Computed values

We ran DSH on ordered In₀.₅Al₀.₅N (space group P3m1, No. 156) (uniaxial strain ∥ [0001]: +1.5%) and found that its theoretical lowest direct band-gap energy E_dir is 1.708 eV. Experiment gives In0.5Al0.5N (alloy, wurtzite, P63mc) an optical gap of 2.56 eV (film, sputtered on sapphire, degenerate n-type 10^20-10^21 cm-3, Burstein-Moss shifted).

When Rb₂SeO₂F₄ (space group I4/m, No. 87) (in the Rb₂TeO₂F₄ lattice) is calculated with DFT-PBEsol, the theoretical energy gap is 3.12 eV.

We ran evGW0@r²SCAN on TiSiO4 (space group Cmmm) (on the lattice of SnSiO4) and found that its theoretical lowest direct band-gap energy E_dir is 3.067 eV.

When rutile chromium dioxide is calculated with DFT-r2SCAN (remark: not the ground state), the average DOS within approximately ±0.2 eV of the Fermi level is 0.375 states/eV per atom and the max. atomic spin moment ms is 1.826 μB.